LDA on r2SCAN+rVV10 geometries run on unsupported (110) nanosheet comprising 6 cationic layers of t-ZrO2 (P42/nmc), indexed on a 3.6 × 3.6 × 5.2 Å cell, with 2 HF taken up on each face per 26 Å² cell (remark: not checked against measurements; sensitive to the arrangement of H) finished: magnitude of the difference between its faces' vacuum levels = 0.00 eV
LDA on r2SCAN+rVV10 geometries run on freestanding (100)-oriented HfO2 thin film 6 cation layers thick, cut from the ferroelectric orthorhombic Pca2_1 phase, polar axis c, with 4 H2O taken up on each face per 25 Å² cell (remark: not checked against measurements; some molecules are loosely bound and turn easily; sensitive to the arrangement of H) finished: magnitude of the difference between its faces' vacuum levels = 0.01 eV
HSE06 on r2SCAN+rVV10 geometries run on unsupported (110) nanosheet comprising 6 cationic layers of t-Hf0.5Zr0.5O2 (P42/nmc), indexed on a 3.6 × 3.6 × 5.2 Å cell, Hf and Zr in alternate planes, with 2 HF taken up on each face per 26 Å² cell (remark: not checked against measurements; it may have no barrier to the lower form; sensitive to the arrangement of H; only metastable) finished: magnitude of the difference between its faces' vacuum levels = 0.00 eV, change in ionisation energy from the bare film (from the bulk band edge, mean of both faces) = -0.60 eV